Calculated properties

At the mBEEF level, Ni_Ir in Hf-Mn-Ir compound Hf₂MnIr (space group Fm-3m) (1 of 8 replaced) shows a mean density of states in a window of roughly ±0.4 eV centred on E_F of 0.257 states/eV per atom and a spin polarization near E_F of 5.77 %.
According to rVV10, NiSi₂ (nickel silicide) (space group Fm-3m) has a mean density of states in a window of roughly ±0.4 eV centred on E_F of 0.350 states/eV per atom.